Simulation summary

Within MS-PBEl, C1 Li1 Ru3 (Pm-3m) is found to have a formation energy of 0.4 eV/atom.